DFT results

Within r²SCAN+rVV10, Ag2Sb3Te3Se2 (space group I4/mmm) is found to have an unscreened free-carrier plasma energy ħω_p of 4.62 eV, a minimum principal-axis bare plasma energy ħω_p,min of 0.93 eV, an energy of the lowest plasmon mode of 4.68 eV, a photon-energy span of the clear window above the plasmon of 0.00 eV, a plasmonic quality factor −ε$_1$/ε$_2$ at 633 nm of 0.27 and a solar absorptance α$_s$ (opaque) of 31 %.
Within r2SCAN, LaRhZnGe$_2$ (lanthanum rhodium zinc germanide) (space group I$\bar{4}$m2) is found to have a mean Bader basin volume V$_{Bader}$ of La of 21.7 Å^3, a mean Bader basin volume V$_{Bader}$ of Rh of 20.3 Å^3, a mean Bader basin volume V$_{Bader}$ of Zn of 13.9 Å^3 and a mean Bader basin volume V$_{Bader}$ of Ge of 19.4 Å^3.
BaMg$_4$Ge$_2$Si (space group P4/mmm) was studied in r2SCAN, where its ε$_2$ at 3 eV excluding the intraband (Drude) term equals 25 and its ε$_2$ at 5 eV excluding the intraband (Drude) term equals 6.5.
Within r2SCAN, Ba3Ho2WO9 (space group P-3m1) (remark: 4f levels left out) is found to have a computed energy gap of 2.93 eV.
Within r2SCAN, Li$_4$MoO$_5$ (lithium molybdenum oxide) (space group P$\bar{1}$) is found to have an electron band mass of 3.60 m₀.
C$_{20}$H$_{26}$N$_{10}$O$_{14}$ (space group P$\bar{1}$) was studied in r²SCAN+rVV10, where its E$_f$ equals -0.20 eV atom⁻¹.
Within r2SCAN, Sc5Ir2Sn4 (space group Pbam) is found to have an E$_f$ of -0.81 eV atom⁻¹.
Within r2SCAN, TaNbNi$_2$B$_2$ (tantalum niobium nickel boride) (space group Amm2) is found to have an ε$_1$ at 633 nm of 6.0 and an absorptive part ε$_2$ of the complex permittivity for 633 nm light of 26.
Within HSE06, Rb$_2$NiFeS$_4$ (rubidium nickel iron sulfide) (space group Fddd) is found to have a computed direct gap E$_g$^dir of 1.29 eV.
Within r2SCAN, LaFeRhP2 (space group I-4m2) is found to have a shear modulus G of 39.7 GPa, an E of 105 GPa, a Poisson ratio of 0.33, a ρ$_{calc}$ of 6.87 g cm⁻³, an incompressibility K of 95.8 GPa and a universal anisotropy index A^U of 1.3.
La2Pd6Si (space group Immm) was studied in r2SCAN, where its mean Bader basin volume V$_{Bader}$ of La equals 19.8 Å^3, its mean Bader basin volume V$_{Bader}$ of Pd equals 19.7 Å^3 and its mean Bader basin volume V$_{Bader}$ of Si equals 11.6 Å^3.
Within r2SCAN, the Fe-Ni-Au compound FeNi$_2$Au (space group I4/mmm) is found to have a site-projected magnetic moment of Fe of 3.25 Bohr magnetons, a site-projected magnetic moment of Ni of 0.68 Bohr magnetons and a site-projected magnetic moment of Au of 0.06 Bohr magnetons.
Mg3Ag5Sn (space group P63/mcm) was studied in r2SCAN, where its electronic density of states N(E$_F$) with SO coupling equals 0.24 per eV per atom.
LuCoIr$_2$B$_2$ (lutetium cobalt iridium boride) (space group Cmmm) was studied in r2SCAN, where its Lu 5d PDOS at E$_F$ (states/eV/Lu atom) equals 0.21, its Lu 4f PDOS at E$_F$ (states/eV/Lu atom) equals 0.002, its Co 3d PDOS at E$_F$ (states/eV/Co atom) equals 0.49, its Ir 5d PDOS at E$_F$ (states/eV/Ir atom) equals 0.24 and its B 2p PDOS at E$_F$ (states/eV/B atom) equals 0.11.
Within r2SCAN, CsK$_2$FeH$_6$ (cesium potassium iron hydride) (space group I4/mmm) is found to have a hydrogen 1s occupation number per atom of 1.4 and a centre of gravity of the occupied H 1s states with respect to the top of the valence band of -3.15 eV.
the Pt-Zn compound Pt$_2$Zn$_3$ (space group Fdd2) was studied in r2SCAN, where its ħω_p equals 5.29 eV, its RMS Fermi velocity equals 7.60 ×10⁵ m/s, its bulk resistivity × electron mean free path equals 14.0 ×10⁻¹⁶ Ω m², its min. plasma freq. equals 4.88 eV, its largest principal value of ω$_p$ equals 5.89 eV and its resistivity scaling figure of merit ρλ for the best axis equals 12.0 ×10⁻¹⁶ Ω m².